{"formula": "tungsten(VI) oxide", "sg": "R-3c", "xc": "DFT (r2SCAN)", "mass per unit volume [g/cm³]": 7.37, "E_compound − E_competing phases [meV/atom]": 40, "cohesive energy per atom [eV atom⁻¹]": 6.40, "expt.": "WO3 (P21/c): density = 7.16 g/cm³, cohesive energy = 2439.8 kJ/mol (enthalpy of atomisation at 298.15 K)"}
{"formula": "silver chloride", "sg": "P6_3/mmc", "xc": "a symmetry test for piezoelectricity", "highest piezoelectric coupling k² for thickness-longitudinal vibration [%]": 0.0, "highest longitudinal piezoelectric charge constant [pC/N]": 0.0, "magnitude of the longitudinal piezoelectric coefficient d33 along c [pC/N]": 0.0, "e33,max [C/m2]": 0.00, "maximum effective transverse piezoelectric coefficient e31,f [C/m2]": 0.00, "largest g33 over all crystal orientations [mV m/N]": 0.0}
{"formula": "indium monotelluride", "sg": "P6_3/mmc", "case": "(20-23) surface", "xc": "r²SCAN+rVV10", "E_vac − EF [eV]": 4.43}
{"formula": "SbAsTe3", "sg": "C2/m", "xc": "hybrid DFT (HSE06)", "calculated energy band gap [eV]": 0.49}
{"formula": "BeGeN2", "sg": "P-4m2", "xc": "DFT (r2SCAN)", "magnetic moment per atom [μB/atom]": 0.00}
{"formula": "CaCdSeS", "sg": "R3m", "case": "(10-14) surface", "xc": "r²SCAN+rVV10", "specific surface energy [J m-2]": 0.53}
{"formula": "NaAg3Si2O6", "sg": "Pca2_1", "xc": "r²SCAN+rVV10", "modulus of elasticity in shear [GPa]": 16, "Young's modulus (Y) [GPa]": 45}
{"formula": "Li2Mg12ScAlO16", "sg": "Pmmm", "case": "(110) surface", "xc": "r²SCAN+rVV10", "specific surface energy [J m-2]": 1.24}
{"formula": "CaInO2", "sg": "P4/mmm", "xc": "DFT (r2SCAN)", "volume per atom [Å^3/atom]": 14.3}
{"formula": "AlGeP", "sg": "P3m1", "case": "temperature: 300", "xc": "DFT (r2SCAN)", "lattice thermal conductivity along the most conductive direction at room temperature (BTE, r2SCAN) [W/(m·K)]": 54.05, "isotopically pure average lattice thermal conductivity at room temperature (r2SCAN, BTE) [W/(m·K)]": 49.71, "four-phonon scattering fraction for heat-carrying modes at room temperature from the Boltzmann transport equation with r2SCAN [%]": 6.6, "cutoff MFP giving half of the total lattice thermal conductivity at room temperature by the BTE with the r2SCAN meta-GGA [nm]": 163.9, "lattice thermal conductivity along the a axis at room temperature from the Boltzmann transport equation with r2SCAN [W/(m·K)]": 54.05, "BTE-calculated b-direction phonon thermal conductivity κph at room temperature in r2SCAN [W/(m·K)]": 54.05}
{"formula": "CuPt3O4", "sg": "Cmmm", "case": "(201) surface", "xc": "r²SCAN+rVV10", "specific surface energy [J m-2]": 1.33}
{"formula": "TaNb9O", "sg": "P4/mmm", "xc": "DFT (r2SCAN)", "magnetic moment per atom [μB/atom]": 0.00}
{"formula": "Sc2Pt2GeTe", "sg": "I-42d", "xc": "DFT (r2SCAN)", "formation energy per atom [eV atom⁻¹]": -1.19}
{"formula": "SmPd5Ag2", "sg": "I4/mmm", "xc": "DFT (PBEsol)", "electrical resistivity of a square nanowire 8 nm wide at room temperature [uOhm cm]": 30.5}
{"formula": "rubidium niobate", "sg": "R3m", "xc": "DFT (r2SCAN)", "remark": "with a line 73% as strong at 317 cm⁻¹", "position of the strongest Raman peak between 120 and 400 cm⁻¹ [cm^-1]": 294}
{"formula": "Sb2S5", "sg": "Ama2", "xc": "hybrid DFT (HSE06)", "calculated energy band gap [eV]": 1.81}